Computed values

## Ru (space group #194), atomic P adsorbate on the (0001)-oriented surface, unreconstructed, on the close-packed B step with triangular microfacet, vicinal (01-19), mean terrace 10.5 Å, A and B steps in alternation, one P per 8.1 Å of step edge, step-adsorbed P binding 1 Ru of the step foot, 2 Ru of the terrace and 2 Ru of the step edge
DFT-PBEsol results
remark: not checked against measurements
energy relative to the most stable terrace site: -0.48 eV

## NiAl (space group #221), atomic O adsorbate on the (110)-oriented surface, unreconstructed vicinal (5 4 -1) surface, steps along [1-11], 10.5 Å terraces, one O per 9.9 Å of step, O at the step bonded to 1 step-edge Al, 1 step-foot Al and 1 step-edge Ni
RPBE on rescaled PBEsol geometries results
remark: not checked against measurements
energy relative to the most stable terrace site: -0.25 eV

## Rh (space group Fm-3m), adsorbed atomic N on the (111) surface, unreconstructed, with the B step (close-packed, with a triangular microfacet), on the vicinal (332) surface with terraces 12.3 Å wide, one N per 8.0 Å of step, with N at the step, in an hcp hollow, bonded to 1 Rh of the step's edge and 2 Rh of the terrace
r²SCAN+rVV10 on rescaled PBEsol geometries results
remark: not checked against measurements; run without spin, though the metal is nearly magnetic
energy relative to the most stable terrace site: 0.10 eV